crystal & symmetry & system & theory & remark & result \\
\hline
a shorted capacitor of wurtzite Al0.67Sc0.33N (0001) between Ru(0001) electrodes & - & 8 cation planes thick, ordered alloy with zigzag chains of the rarer cation, hcp Ru strained to fit the film, abrupt single-domain model, with 2/3 N added for each outermost cation at its top interface, polarized toward the top interface & LDA on r²SCAN+rVV10 geometries & not checked against measurements; includes any change in the interface's reconstruction & nitrogen addition energy measured from the stoichiometric interface, with an uncorrected N$_{2}$ reference at 0 K -1.50 eV per N added \\
SiI$_{3}$CH$_{2}$CHCH$_{2}$ on the Co/Si-terminated (110) surface of CoSi$_{2}$ & - & - & detailed balance with unit sticking on rev-vdW-DF2 & this method missed its lab check on binding energies & desorption rate constant at 200 °C, log10(k/s⁻¹) 2.5; desorption rate constant at 300 °C, log10(k/s⁻¹) 5.6; desorption rate constant at 400 °C, log10(k/s⁻¹) 7.8 \\
wurtzite AlN & P6$_{3}$mc, No. 186 & Ta dopant on an Al site (Ta$_\text{Al}$), charge -1, spin 3/2, about Cs symmetry, nucleus: Al with 4 N at 1.86 to 1.95 Å, 2.93 Å from the atom with the most spin, mean of 2 alike & DD-PBE0 on HSE06 geometries & sensitive to the k-mesh; the isotropic part lacks core polarization & isotropic ²⁷Al HFCC 1.98 MHz; axial part b of the aluminum-27 hyperfine interaction (A∥ = A$_{iso}$ + 2b) 2.62 MHz \\
Cl-terminated Si(100)-(2×1) (one Cl per dimer atom) & - & etch step (*Si)2(*SiCl)SiCl + NH3(g) → (*Si)2(*SiCl)Si(NH2) + HCl(g) (NH3 replacing Cl), 1.18 nm² cell & RPBE//r²SCAN+rVV10 & r2SCAN+rVV10 missed its lab check on barriers; a higher saddle may lie on the way; the saddle covers only a later part of the step & activation barrier relative to the adsorbed reactants 0.50 eV \\